Calculated properties

Calculations on the (105) face of Pt₃Co₈ (space group I4/mmm, no. 139) with DFT-r2SCAN (remark: perhaps lowered by a distortion) yield a surface energy of 2.14 J m-2.

Calculations on Rb₃BP₂ (space group C2/c, no. 15) with DFT-r2SCAN yield a net magnetic moment μ of 0.00 μB/atom.

With DFT-PBEsol, we obtain for the (310) face of PbNi₆Y₁₂ (space group Im3̄, no. 204) (no spin) a surface energy of 1.28 J m-2.

Calculations on kesterite-type ZnCu₂SiTe₄ with DFT-r2SCAN yield a mass per unit volume of 5.72 g/cc, a decomposition energy (negative if stable) of 9 meV/atom and a cohesive energy of 3.11 eV per atom. Experiment gives ZnCu2SiTe4 (stannite, I-42m) a density of 5.77 g/cm³ (300 K, X-ray).